Simulation summary

r2SCAN, harmonic run on BiInS2 [R-3m] finished: lowest optical phonon at Γ (negative if imaginary) by r2SCAN = 38 cm⁻¹, highest phonon at Γ without the LO shift by r2SCAN = 215 cm⁻¹, lowest phonon among the waves that double the cell (negative if imaginary) by r2SCAN = 26 cm⁻¹, most imaginary phonon (negative, or 0 if there is none) by r2SCAN = 0 cm⁻¹, top of the phonon spectrum by r2SCAN = 231 cm⁻¹, mean phonon frequency by r2SCAN = 110 cm⁻¹
r2SCAN+rVV10 run on YbPtSb (ytterbium platinum antimonide) [#216] (remark: the magnetic order is undecided) finished: net magnetic moment = 0.0 μB/atom
r2SCAN run on B1 Ga1 O4 Pb1 [#62], neutral vacancy on the boron sublattice, B-rich finished: formation energy = 9.4 eV
r2SCAN run on LiCuSb (lithium copper antimonide) [#216] finished: formation energy = -0.4 eV/atom
r2SCAN run on Ag8In7TcTe8Se8 [C2], (100) surface finished: surface energy = 0.4 J/m2
r2SCAN run on Zr2V3Si4 (zirconium vanadium silicide) [#62] finished: volume = 15 Å³/atom
r2SCAN run on Fe2Co13 intermetallic [#2], (120) surface plane finished: work function = 5.1 eV
r2SCAN run on In12RhV3O28 (indium rhodium vanadium oxide) [#1] finished: formation energy = -1.9 eV/atom
r2SCAN+U run on KV3O7 (potassium vanadium oxide) [#59] finished: density = 3.14 g/cm³, energy above competing phases = 30 meV/atom
HSE06 run on Ag2 Cd1 S3 Se1 Sn1 [#8] finished: computed least direct gap = 1.16 eV, computed band gap with spin-orbit coupling = 1.15 eV, density = 5.04 g/cm³, energy above competing phases = 9 meV/atom
r2SCAN run on Fe5(PO4)4 [P-1], (1-10) surface finished: ionization energy = 6.3 eV
r2SCAN+rVV10 run on Y3Fe2Ru4 intermetallic [#2] finished: volume = 17 Å³/atom
r2SCAN run on Zr4Cu2In5 [P2/m], (10-2) surface finished: work function = 4.3 eV
rev-vdW-DF2 run on Bi1 Sb1 Se2 Te1 [#160] finished: volume = 30 Å³/atom
r2SCANh run on Ag40GeSi7O32 [Cm] finished: formation energy = -1.0 eV/atom
r2SCAN run on Sc2V3O8 (scandium vanadium oxide) [#12] finished: volume = 11 Å³/atom